Calculated properties

According to r2SCAN+rVV10, the reaction Ge-H* + MoOCl4 → Ge-(MoOCl4·H)* on Si0.5Ge0.5(100) with Si–Ge dimers each carrying OH on the Si and H on the Ge, the OH alternating sides along the row (1.22 nm² surface unit cell) (remark: one random arrangement of the alloy) has a d_TS(H–Mo) of the bond formed in the reaction of 1.75 angstrom, a d_TS(O–Ge) of the bond formed in the reaction of 2.04 angstrom, a d_TS(Ge–H) of the bond cleaved in the reaction of 1.89 angstrom and a lower limit of the transition-state imaginary frequency of 179 cm-1.

According to rev-vdW-DF2//r2SCAN+rVV10, the reaction Mo(cht)(CO)2* + H2 → Mo(cht)(CO)2(H2) (which leaves the surface) on amorphous HfO2 with 6.7 OH/nm² after Mo(cht)(CO)3 → Mo(cht)(CO)2* + CO (1.19 nm² surface unit cell) (remark: not checked against measurements; a higher saddle may lie on the way; one patch of a glass that a learned potential made; the precursor's own reaction is doubtful; the reference surface relaxed to a lower form; the surface rearranged as it relaxed) has a reaction barrier from the adsorbed state of 0.75 eV and a transition-state energy relative to the separated reactants of 0.65 eV.

At the transition-state theory on rev-vdW-DF2//r2SCAN+rVV10 level, the reaction Ge-H* + Hf(NMe2)4 → Ge-Hf(NMe2)3* + HNMe2 (Hf(NMe2)4 = tetrakis(dimethylamido)hafnium) on Ge(100)-(2×1), with one H on each dimer atom (1.28 nm² cell, gas at 10 Pa) (remark: this method missed its lab check on sticking probabilities) shows an Arrhenius activation energy of the surface reaction starting from the adsorbed state at 250 °C of 0.21 eV, a log10 of the surface reaction rate constant relative to the adsorbed state, k in s⁻¹, T = 250 °C of 10.6, a log10 of the reverse rate constant in s⁻¹ at 250 °C of 11.7 and a log10 of the probability of reaction per gas-surface collision at 250 °C of -3.6.

According to transition-state theory on r2SCAN+rVV10, the reaction Si-H* + RuCp2 → Si-Ru(C5H5)* + CpH (RuCp2 = bis(cyclopentadienyl)ruthenium) on α-cristobalite SiO2(101) surface with 4.9 Si-H groups per nm² (1.63 nm² supercell, gas pressure 10 Pa) (remark: this method missed its lab check on sticking probabilities) has a log10(net TOF / s⁻¹) at 150 °C, without competing reactions of -24.2, a log10(net TOF / s⁻¹) at 250 °C, without competing reactions of -18.7, a log10(net TOF / s⁻¹) at 350 °C, without competing reactions of -15.2 and a log10(net TOF / s⁻¹) at 450 °C, without competing reactions of -12.7.

According to transition-state theory on optB88-vdW//r2SCAN+rVV10, tris(cyclopentadienyl)lanthanum adsorbed on clean TiN (100) facet (1.16 nm² supercell, gas pressure 10 Pa) (remark: not checked against measurements) has a base-10 logarithm of the equilibrium fractional coverage of the intact adsorbate at 250 °C, without reactions of -2.9.

According to transition-state theory on r2SCAN+rVV10, the reaction HfCp(NMe2)3 → C11H22HfN3* + H* (by C-H scission; HfCp(NMe2)3 = (cyclopentadienyl)tris(dimethylamido)hafnium) at a full inhibitor layer of (dimethylamino)trimethylsilane (bound by SiMe3(NMe2) → SiC5H14N* + ½ H2; 1.9 per nm²) on bare ruthenium(0001) (1.57 nm² supercell, gas pressure 10 Pa) (remark: not checked against measurements; an unconfirmed saddle; the inhibitors move aside, over an unknown barrier; with estimated vibrations) has an Arrhenius activation energy of the surface reaction starting from the adsorbed state at 250 °C of 0.94 eV and a log10 of the surface reaction rate constant relative to the adsorbed state, k in s⁻¹, T = 250 °C of -0.7.

According to r2SCAN+rVV10, the reaction MoO2Cl2 → MoOCl2* + O* at a full inhibitor layer of hexanethiol (bound by HexSH → C6H13S* + ½ H2; 5.9 per nm²), less one molecule per cell, on bare molybdenum(110) (1.54 nm² surface unit cell) (remark: the inhibitors move aside, over an unknown barrier; the reference layer relaxed to a lower form) has a Bader charge of the reacting O atom at the transition state of -1.12 e.

According to transition-state theory on rev-vdW-DF2//r2SCAN+rVV10, the reaction [C4H9S]* + AlCl3 → Cl* + [C4H9S]AlCl2* at a full inhibitor layer of butanethiol (bound by BuSH → C4H9S* + ½ H2; 6.1 per nm²), less one molecule per cell, on bare tungsten(110) (1.48 nm² supercell, gas pressure 10 Pa) (remark: not checked against measurements; from a constrained structure, not a true saddle; the reference layer relaxed to a lower form; the top may be a constrained point on the way into the layer; with estimated vibrations) has an Arrhenius activation energy of the surface reaction starting from the adsorbed state at 250 °C of 0.60 eV, a log10 of the surface reaction rate constant relative to the adsorbed state, k in s⁻¹, T = 250 °C of 6.3 and a log10 of the probability of reaction per gas-surface collision at 250 °C of -6.9.

According to r2SCAN+rVV10, the reaction C4H11O3Si* + H2 → Si(nBu)(OH)3 + H* at a full inhibitor layer of butyltrihydroxysilane (bound by Si(nBu)(OH)3 → SiC4H11O3* + ½ H2; 5.4 per nm²) on bare Cu(111) (1.48 nm² cell) (remark: this method missed its lab check on layers' densities and losses; the reference surface relaxed to a lower form) has an energy of the adsorbed products relative to the separated reactants of 0.44 eV and an overall reaction energy, separated reactants to separated products (annealed surface) of 1.52 eV.

According to HSE06-D3(BJ)//r2SCAN+rVV10, the reaction N-H* + MoCl5 → N-MoCl4* + HCl at a full inhibitor layer of phenol (bound by phenol → C6H5O* + H*; 1.7 per nm²), less one molecule per cell, on non-crystalline Si3N4 with 4.3 surface NH2 and 4.3 surface NH per square nanometer (1.16 nm² surface unit cell) (remark: not checked against measurements; its edge-sharing tetrahedra may be unusually reactive; one patch of a glass that a learned potential made; the slab has a lower form) has a transition-state energy relative to the separated reactants of -1.18 eV, a ΔE_TS, inhibited minus uninhibited surface, each at its best site of 0.09 eV, an energy of the adsorbed products relative to the separated reactants of -1.59 eV and a reaction energy between isolated reactants and isolated products of -1.26 eV.

At the transition-state theory on ωB97M-V//r2SCAN+rVV10 level, H2 adsorbed on amorphous WO3 with 4.1 OH per nm² (a model of tungsten's native oxide), carrying the product of O-H* + Ru(dmbd)(CO)3 → O-Ru(CO)3(dmbd·H)* (1.46 nm² surface unit cell) (remark: not checked against measurements; one patch of a glass that a learned potential made) shows an Arrhenius activation energy of molecular desorption at 250 °C of 0.02 eV, a log10(k_des/s⁻¹) for molecular desorption at 150 °C of 12.9, a log10(k_des/s⁻¹) for molecular desorption at 250 °C of 12.9, a log10(k_des/s⁻¹) for molecular desorption at 350 °C of 13.0 and a log10(k_des/s⁻¹) for molecular desorption at 450 °C of 13.0.

At the transition-state theory on rev-vdW-DF2//r2SCAN+rVV10 level, MoO2Cl2 adsorbed on a full inhibitor layer of pyridine (bound by pyridine → C5H4N* + ½ H2; 4.2 per nm²), less one molecule per cell, on bare platinum(111) (1.67 nm² surface unit cell) (remark: not checked against measurements; with estimated vibrations) shows an Arrhenius activation energy of molecular desorption at 400 °C of 1.13 eV, a log10(k_des/s⁻¹) for molecular desorption at 250 °C of 6.5, a log10(k_des/s⁻¹) for molecular desorption at 400 °C of 8.9 and a log10(k_des/s⁻¹) for molecular desorption at 550 °C of 10.5.